{"compound": "cubic gallium phosphide", "system": "(O_P–H_i) defect complex, charge +2, atom: P with 4 Ga at 2.31 to 2.42 Å, 2.8 Å from the defect", "method": "r2SCAN ΔSCF", "remark": "such values missed their lab check, which had only other elements; one k-point can split like atoms by about 0.3 eV", "P 2p BE shift vs. pristine crystal [eV]": 0.77, "P 2p initial-state CLS vs. defect-free bulk [eV]": 0.80, "core-hole screening component of the phosphorus 2p XPS chemical shift vs. the defect-free crystal [eV]": -0.03}
{"compound": "zinc-blende indium phosphide", "space_group": "F-43m", "system": "(P_In–P_In) defect complex, charge +2, atom: P with 4 P at 2.22 to 2.67 Å, part of the defect", "method": "PBEsol ΔSCF on r2SCAN geometries", "remark": "such values missed their lab check, which had only other elements; one k-point can split like atoms by about 0.3 eV", "P 2p BE shift vs. pristine crystal [eV]": 2.14}
{"compound": "zircon-type hafnium silicate", "system": "(P_Si–H_i) defect complex, charge 0, atom: P with 1 H at 1.39 Å and 4 O at 1.61 to 1.67 Å, part of the defect", "method": "r2SCAN ΔSCF", "remark": "such values missed their lab check, which had only other elements", "P 2p BE shift referenced to the phosphorus-on-silicon defect with charge +1 [eV]": -1.47, "initial-state component of the P 2p XPS chemical shift, referenced to phosphorus substituting for silicon in the +1 charge state [eV]": -1.10, "final-state component of the P 2p CLS (vs. P_Si with q = +1) [eV]": -0.37}
{"compound": "zinc-blende SiGe", "system": "(P_Ge–Sb_Si) defect complex, an ordered alloy, charge 0, atom: P with 3 Si at 2.26 to 2.27 Å, part of the defect", "method": "PBEsol ΔSCF on r2SCAN geometries", "remark": "such values missed their lab check, which had only other elements; one k-point can split like atoms by about 0.3 eV", "P 2p BE shift referenced to the phosphorus-on-germanium defect with charge +1 [eV]": -1.51}